DFT results

a (10-14) grain boundary in Ru, second form, with O in hole 2
functional: PET-MAD (a learned potential, grain ang: 18, relaxed ang: 13)
E_seg per defect: -1.98 eV
excess volume per unit grain boundary area: 0.372 Å